Computed values

ilmenite-type O₃SnZn, P substituting for Zn (P_Zn), doped with 25% phosphorus | PBEsol+D3 | net spin moment of the cell 0.969 μB | largest spin moment on one atom 0.338 μB
ZnMnAsO (P4mm), neutral O vacancy, 32-atom cell | DFT (r2SCAN) | net spin moment of the cell 0.001 μB | largest spin moment on one atom 3.897 μB
I₂MnO₆ (P2₁), N substituting for O (N_O) (site 6 of 6), doped with 4.17% nitrogen | DFT (LDA) (remark: not the ground state) | net spin moment of the cell 19 μB | largest spin moment on one atom 4.351 μB
F₁₁NaVZr₂ (C2/m), O substituting for F (O_F) (site 4 of 5), 1 in every 22 substituted | DFT (r2SCAN) | net spin moment of the cell 5 μB | largest spin moment on one atom 2.093 μB